First-principles data

[r²SCAN] amorphous GaZnO_x (Ga/Zn = 1/5), O atom (bonded to 1 Ga and 3 Zn; 3.96 Å from the defect) at an O vacancy (charge 0; the missing O was bonded to 1 Ga and 3 Zn; nearest metals Ga at 1.6 Å, Zn at 1.7 Å, Zn at 2.6 Å, Zn at 2.8 Å and Ga at 3.2 Å) (remark: not checked against measurements; a learned potential made the glass; with the core hole its sign may differ): ΔEB(O 1s, initial state) with respect to the pristine-film O average = 0.11 eV, O 1s BE shift (initial state only, same atom, defective minus pristine) = 0.24 eV
[r²SCAN] amorphous GaZnO_x (Ga/Zn = 2/1), O atom (bonded to 2 Ga and 1 Zn; 2.82 Å from the defect) at an O vacancy (charge 0; the missing O was bonded to 2 Ga and 1 Zn; nearest metals Ga at 1.4 Å, Ga at 1.5 Å, Zn at 2.1 Å, Zn at 3.1 Å and Ga at 3.1 Å) (remark: not checked against measurements; a learned potential made the glass; with the core hole its sign may differ): ΔEB(O 1s, initial state) with respect to the pristine-film O average = -0.12 eV, O 1s BE shift (initial state only, same atom, defective minus pristine) = -0.15 eV
[r²SCAN] amorphous InGaO_x (In/Ga = 1/2), O atom (bonded to 2 In and 1 Ga; 2.89 Å from the defect) at an O vacancy holding two H (charge +2; as one H on metal and a hydroxyl; the missing O was bonded to 3 Ga; nearest metals Ga at 1.8 Å, Ga at 2.3 Å, Ga at 2.7 Å, Ga at 3.0 Å and Ga at 3.0 Å) (remark: not checked against measurements; a learned potential made the glass; without the cell's charged background, about 0.2 eV higher per unit of positive charge; with the core hole its sign may differ): ΔEB(O 1s, initial state) with respect to the pristine-film O average = -0.44 eV, O 1s BE shift (initial state only, same atom, defective minus pristine) = 0.04 eV
[r²SCAN] amorphous InZnO_x (In/Zn = 2/1), O atom (bonded to 3 In and 1 Zn; 2.99 Å from the defect) at an O vacancy (charge 0; the missing O was bonded to 3 In and 1 Zn; nearest metals In at 2.0 Å, In at 2.1 Å, In at 2.5 Å, Zn at 2.8 Å and In at 3.0 Å) (remark: not checked against measurements; a learned potential made the glass; it may ionize in a larger cell; with the core hole its sign may differ): ΔEB(O 1s, initial state) with respect to the pristine-film O average = 0.71 eV, O 1s BE shift (initial state only, same atom, defective minus pristine) = 0.05 eV
[r²SCAN] In-Ga-Zn oxide (amorphous, 1:1:2 metal atomic ratio), O atom (bonded to 1 In, 1 Ga and 2 Zn; 2.59 Å from the defect) at an O vacancy with one H 2.4 Å away (charge -1; as H on metal; the missing O was bonded to 1 In, 1 Ga and 2 Zn; the metals nearest to the vacant site are Zn at 1.5 Å, Zn at 1.6 Å, In at 2.0 Å, Ga at 3.0 Å and Ga at 3.6 Å) (remark: not checked against measurements; a learned potential made the glass; it may ionize in a larger cell; metals trap two of the electrons, and in HSE06 such forms are almost never as stable as charge +1; includes a lasting rearrangement of the glass; without the cell's charged background, about 0.2 eV higher per unit of positive charge; with the core hole its sign may differ): ΔEB(O 1s, initial state) with respect to the pristine-film O average = 0.01 eV, O 1s BE shift (initial state only, same atom, defective minus pristine) = 0.27 eV
[r²SCAN] low-density a-InGaZnO₄ (ρ = 5.53 g/cm³), O atom (bonded to 2 Ga and 1 Zn; 2.73 Å from the defect) at interstitial H (charge -1; as H on metal; nearest metals Ga at 1.5 Å, Ga at 2.7 Å, Ga at 2.8 Å, Ga at 3.2 Å and Zn at 3.3 Å) (remark: not checked against measurements; a learned potential made the glass; usually not the lowest form at this charge; includes a lasting rearrangement of the glass; without the cell's charged background, about 0.2 eV higher per unit of positive charge; with the core hole its sign may differ): ΔEB(O 1s, initial state) with respect to the pristine-film O average = -0.18 eV, O 1s BE shift (initial state only, same atom, defective minus pristine) = -0.22 eV
[r²SCAN] In-Ga-Zn oxide (amorphous, 1:3:6 metal atomic ratio), O atom (bonded to 1 In and 3 Zn; 2.82 Å from the defect) at interstitial H (charge +1; as a hydroxyl; nearest metals Zn at 2.4 Å, Zn at 2.4 Å, Zn at 2.6 Å, Ga at 2.8 Å and Zn at 2.8 Å) (remark: not checked against measurements; a learned potential made the glass; includes a lasting rearrangement of the glass; without the cell's charged background, about 0.2 eV higher per unit of positive charge; with the core hole its sign may differ): ΔEB(O 1s, initial state) with respect to the pristine-film O average = -0.17 eV, O 1s BE shift (initial state only, same atom, defective minus pristine) = 0.17 eV
[r²SCAN] In-Ga-Zn oxide (amorphous, 1:2:1 metal atomic ratio), O atom (bonded to 1 In and 2 Ga; 3.87 Å from the defect) at interstitial H (charge -1; as a hydroxyl; nearest metals Ga at 2.2 Å, Zn at 2.4 Å, Zn at 2.5 Å, Ga at 2.5 Å and Zn at 2.6 Å) (remark: not checked against measurements; a learned potential made the glass; metals trap two of the electrons, and in HSE06 such forms are almost never as stable as charge +1; includes a lasting rearrangement of the glass; without the cell's charged background, about 0.2 eV higher per unit of positive charge; with the core hole its sign may differ): ΔEB(O 1s, initial state) with respect to the pristine-film O average = 0.31 eV, O 1s BE shift (initial state only, same atom, defective minus pristine) = 0.53 eV